Calculated properties

c-elemental silicon, Ta in an interstitial position (Ta_i), charge +1, spin 1, about C3v symmetry, nucleus: Si with 4 Si at 2.34 to 2.35 Å, 4.54 Å from the atom with the most spin, mean of 6 alike by DD-PBE0 on HSE06 geometries (remark: the ground state is unsure; sensitive to the k-mesh) => net spin on the atom (in its Voronoi cell) 0.006 electrons
clean Mo(110), Mo(C6H6)2 adsorbed on a full inhibitor layer of aniline (bound by aniline → C6H6N* + ½ H2; 2.6 per nm²), in-plane cell area 1.54 nm² by transition-state theory on r2SCAN+rVV10 (remark: not checked against measurements; a structure isn't fully relaxed; with estimated vibrations) => Arrhenius activation energy of molecular desorption (250 °C) 0.54 eV, log10 of the prefactor of molecular desorption in s⁻¹ (250 °C) 16.4, log10 of the rate constant of molecular desorption in s⁻¹ (150 °C) 10.0, log10 of the rate constant of molecular desorption in s⁻¹ (250 °C) 11.3, log10 of the rate constant of molecular desorption in s⁻¹ (350 °C) 12.1
gaseous YI3, name: yttrium triiodide by ωB97M-V//ωB97X-D3(BJ) (remark: not checked against measurements; probably a little low, as the bonds to iodine come out too short) => vertical electron affinity 1.63 eV, anion vertical detachment energy 1.84 eV
free-standing HfO2(111) (rhombohedral R3 parent phase, thickness of 5 cation layers), indexed on a 5.1 × 5.1 × 5.1 Å cell, with 2 H2O taken up on each face per 44 Å² cell, faces named by its polarization as cut by r2SCAN+rVV10 (remark: this method missed its lab check; the film left that phase as it relaxed, and what it became depends on the search; rough, as the bare film leaves this phase) => energy change from the bare film (per H2O taken up, negative if favorable) -1.487 eV
gaseous SeMe(SiH3)⁻, doublet, in loosely held pieces, anion of: methyl(silyl)selenium by ωB97X-D3(BJ) => zero-point energy 1.536 eV
single Li atom on freestanding 1T-PtSe2 monolayer with two Se vacancies at nearest sites on opposite faces by RPBE on r2SCAN+rVV10 geometries (remark: not checked against measurements; may not be converged) => barrier to pass through the sheet from where it lands 0.99 eV
an extra Cu atom in amorphous SiOₓ with x = 1.75, charge +1, mean over cells by RPA on r2SCAN's orbitals (remark: not checked against measurements; the glass is a bond-switching model; from 1 of 2 cells) => change from r2SCAN in the barrier to migrate 10 Å from its lowest site 0.00 eV
methylated amorphous SiO2 (a model of SiOCH), with 2.8 Si-CH3 and 1.4 OH per nm², (2,4-dimethylpentadienyl)(ethylcyclopentadienyl)ruthenium adsorbed on a full inhibitor layer of acetic acid (bound by AcOH + OH* → C2H3O2* + H2O; 0.7 per nm²), 1.45 nm² cell by optB88-vdW//r2SCAN+rVV10 (remark: not checked against measurements; one patch of a glass that a learned potential made; the slab may have a lower form) => molecular adsorption energy (negative if bound) -0.90 eV
rutile-structured TiO2 with O-site S substitution (1 in 8 f.u.), stress-free, space group Cm, the ideal rutile cell's axes a ≤ b, single domain at 0 K and fixed strain by r2SCAN+rVV10 with PBEsol's Born charges and ε∞ (remark: this method missed its lab check; the cell is polar, so this may be a frozen ferroelectric's response; undoped rutile TiO2 comes out much too soft) => permittivity between fields of ±1 MV/cm (along c) 105, polarization induced by 1 MV/cm (along c) 9.21 μC/cm², energy density stored at 1 MV/cm (along c) 4.63 J/cm³
single Ca atom on freestanding pristine monolayer WS2 in the 1H phase, at the transition state for crossing the sheet by r2SCAN+rVV10 => distance from the sheet's mid-plane 0.00 Å, Bader charge of Ca 1.16 e, Hirshfeld moment of Ca 0.00 μB, net spin moment 0 μB, shortest Ca-W distance 2.30 Å, shortest Ca-S distance 2.42 Å
gas-phase dissociation HfF4(C2H4)⁺ (in loosely held pieces) → HfF4⁺ + C2H4 by ωB97M-V//ωB97X-D3(BJ) (remark: not checked against measurements) => dissociation energy at 0 K 4.21 eV
amorphous In-Ga-Zn oxide (In:Ga:Zn = 5:1:6), In atom (bonded to 5 O; 3.23 Å from the defect) at interstitial H (charge -1; as a hydroxyl; nearest metals Zn at 2.4 Å, Ga at 2.5 Å, Zn at 2.6 Å, In at 2.8 Å and In at 3.0 Å) by HSE06 on r2SCAN geometries (remark: such values missed their lab check, which had only other elements; a learned potential made the glass; it may ionize in a larger cell; metals trap two of the electrons, and in HSE06 such forms are almost never as stable as charge +1) => quadrupole coupling C_Q of ¹¹⁵In -140 MHz
one Cd atom on free-standing monolayer h-BN with a single B vacancy by HSE06+rVV10 on r2SCAN+rVV10 geometries (remark: the same calculation in r2SCAN+rVV10 missed its lab check) => binding energy (at its deepest site, against the free atom, positive if bound) 2.95 eV, energy relative to the free atom (at the transition state for passing through) -1.29 eV, energy relative to an adatom on the pristine sheet (at its deepest site) -2.78 eV, energy relative to an adatom on the pristine sheet (at the transition state for passing through) -1.13 eV
wurtzite zinc monoxide, Ni atom occupying a Zn lattice site (Ni_Zn), defect charge +1, spin moment 3 μ_B, concentration 1·10²⁰ cm⁻³, neglecting scattering by free electrons and holes by r2SCAN + T-matrix and Boltzmann transport (remark: this method missed its lab check on dopants that give free carriers; the defect's scattering is probably a little low; leaves out scattering by the defect's spin or reorientation) => lattice thermal conductivity at 300 K (perpendicular to c) 42.9 W/(m K), lattice thermal conductivity at 300 K (along c) 47.1 W/(m K)
amorphous MoO3 with 4.1 OH per nm² (a model of molybdenum's native oxide) versus amorphous SiO2 with 4.1 OH per nm², initial uptake of tricarbonyl(trimethylenemethane)ruthenium after the inhibitor trimethoxy(propyl)silane (100 Pa; a full layer wherever it stays), precursor at 10 Pa by transition-state theory on HSE06-D3(BJ)//r2SCAN+rVV10 (no better than guessing on published processes) (remark: r2SCAN+rVV10 missed its lab check on sticking probabilities; first steps on ideal surfaces, not a film's selectivity; one patch of a glass that a learned potential made; the reference surface relaxed to a lower form; the slab has a lower form; this approach missed its lab check on selectivity; uptake on oxidised Mo is rough) => log10 of the uptake rate on oxidised Mo over that on SiO2 (150 °C) 2.9
zinc-blende gallium(III) antimonide, W atom occupying a Ga lattice site (W_Ga) by DD-RSH-CAM (remark: an unsure finite-size correction; spin-orbit coupling matters here, and is left out; less sure for a partly filled d or f shell) => transition level above valence band (+1/0) 0.37 eV, transition level below conduction band (+1/0) 0.65 eV, transition level above valence band (0/-1) 0.82 eV, transition level below conduction band (0/-1) 0.19 eV
aqueous cleavage of the Si-O bond of Si(CH=CH2)(OH)2-OSiH3 (a cluster model of a low-k film or a silane's monolayer) by water, associative route in pure H₂O, 3 explicit waters in addition to the reactants by B3LYP-D4/C-PCM (remark: this method missed its lab check) => Gibbs energy rise at 25 °C (between the two points that set ωB97M-V's barrier) 105.9 kJ/mol
Σ51 (117)[1-10] symmetric tilt grain boundary in fluorite CoSi2 by RPBE (remark: not checked against measurements; may include another fault beside the boundary; a lower structure may exist; may depend on the cell's size) => work of separation 2.86 J/m²
transfer of one nitrogen atom from adsorbed MoN(PF3) to the Mo/N-terminated β-Mo2N(001) surface to leave adsorbed Mo(PF3) by rev-vdW-DF2 (remark: this method puts whole depositions too far uphill) => reaction energy (each species adsorbed separately) 0.32 eV
N replacing O in the Ru(0001) / a-SiO2 / Ru(0001) stack with 1.1 O atoms per nm² in excess, in the a-SiO2 dielectric, 9.7 Å from the terminating plane of the electrode at interface 1, first shell of 2 Si, density per area 10.5×10¹³ cm⁻² by DFT-HSE06 (remark: one site in one model; includes a wider rearrangement of the stack; a lone defect's would differ; includes a false magnetism of the electrode; far spins add noise; not checked against measurements) => formation energy at the electrode's Fermi level (against N2 molecules and O2 molecules) 4.97 eV
V_O+NH near the interface of amorphous Al2O3 on amorphous InGaZn4O7, at a depth of 0.2 Å in amorphous Al2O3 from interface 1 by DFT-r2SCAN (remark: one site in one model; not checked against measurements) => binding energy (positive if bound) relative to a free NH radical (charge 0 before and after) 5.23 eV
gas-phase dissociative ionization e⁻ + InMe(OtBu) → In(OtBu)⁺ + CH3 + 2 e⁻ by r2SCAN-D4//ωB97X-D3(BJ) (remark: not checked against measurements) => thermochemical threshold energy at 0 K 8.70 eV
4H-carborundum, P in an interstitial position (P_i), at the global minimum of its migration energy profile by DFT-PBEsol (remark: a rival form or path lies close; not checked against measurements) => relaxation volume (charge +3, Fermi level at the valence band top) 24.0 Å³, relaxation volume (charge +3, Fermi level at the conduction band bottom) 24.6 Å³
formation of one gas-phase Cu2C4H6O4 molecule from 2 formula units of solid Cu(OAc), chain structure, P21/m, Z = 4 (primitive cell) by PBE0-D4//rev-vdW-DF2 (remark: the same calculation in rev-vdW-DF2 missed its lab check on differences between like compounds; a free molecule has an imaginary mode) => static sublimation energy (no vibrations) 138.7 kJ/mol, sublimation enthalpy at 298 K 132.8 kJ/mol
amorphous gallium zinc oxide with an atomic Ga:Zn ratio of 1:1, O atom (neighbours Ga at 1.85 Å (which has 4 O), Zn at 1.94 Å (3 O), Zn at 2.02 Å (4 O), Zn at 2.09 Å (3 O); 2.77 Å from the defect) at an O vacancy (charge +1; the missing O was bonded to 4 Zn; nearest metals Zn at 1.9 Å, Zn at 1.9 Å, Zn at 2.1 Å, Zn at 2.8 Å and Ga at 3.3 Å) by DFT-r2SCAN (remark: not checked against measurements; a learned potential made the glass; this form is never the stable one in HSE06) => isotropic ¹⁷O hyperfine coupling -76.0 MHz, principal ¹⁷O hyperfine value (smallest in size) -64.0 MHz, principal ¹⁷O hyperfine value (middle in size) -64.0 MHz, principal ¹⁷O hyperfine value (largest in size) -100 MHz
reaction Rh(hfac)(CO)* → Rh(hfac)* + CO* on Rh(211), hfac: hexafluoroacetylacetonate by r2SCAN+rVV10//rev-vdW-DF2 (remark: the same calculation in rev-vdW-DF2 missed its lab check; the slab's lower magnetic state isn't used) => activation barrier from the adsorbed reactant 0.14 eV
intermediate in the aqueous oxidation of the Si-Si bond of Si(AsH2)(SiH3)(OH)-SiH3 (a cluster model of silicon with arsenic) by HO2⁻, 3 further explicit waters, etchant at 1 mol/L, multistep oxidation; at this point: adduct by ωB97M-V/SMD//B3LYP-D4 => Si-Si Wiberg bond order (bond to the leaving group) 0.91, intrinsic atomic orbital charge on the central Si 0.88 e, intrinsic atomic orbital charge on the leaving Si 0.32 e
AlEt3 adsorbed on bare RuAl(110), not dissociated, surface concentration 1.00E14 cm-2 by r2SCAN+rVV10 (remark: this method missed its lab check; counts from the monomer, though the vapour can be largely dimers) => adsorption energy (negative if bound) -2.75 eV
Zr2Sb [#139], geometry optimized at the r²SCAN level by LAK => mean Fermi velocity 4.89 ×10⁵ m/s
CH3CH2C* → CH3CHC* + H* on N/Ti-terminated TiN(100) by harmonic transition-state theory on RPBE//rev-vdW-DF2 => log10 of the forward rate constant in s⁻¹ (200 °C) 4.2, log10 of the forward rate constant in s⁻¹ (300 °C) 5.7, log10 of the forward rate constant in s⁻¹ (400 °C) 6.8, log10 of the backward rate constant in s⁻¹ (300 °C, per site at unit coverages) 8.3
amorphous InGaZnO4, Ga atom (with a share of the trapped electrons; neighbours O at 1.85, 1.88 and 1.90 Å; nearest metal In at 2.64 Å; 1.59 Å from the defect) at an O vacancy (charge 0; the missing O was bonded to 1 In, 1 Ga and 1 Zn; nearest metals In at 1.4 Å, Ga at 1.6 Å, Zn at 2.3 Å, Zn at 2.8 Å and Zn at 3.0 Å) by LAK on r2SCAN geometries (remark: such values missed their lab check; a learned potential made the glass; the sign means little, as η is near 1) => quadrupole coupling C_Q of ⁷¹Ga -16.4 MHz, field-gradient asymmetry η 0.81
trisilicon tetranitride [#176], β-Si3N4 prototype, sheared along [-12-10] on (10-10), all other stresses zero by DFT-r2SCAN => true shear stress (at 1.4% shear strain) 1.69 GPa, true shear stress (at 3.5% shear strain) 4.19 GPa, true shear stress (at 7% shear strain) 8.24 GPa, true shear stress (at 10.5% shear strain) 12.2 GPa, true shear stress (at 14% shear strain) 16.0 GPa, true shear stress (at 17.5% shear strain) 19.7 GPa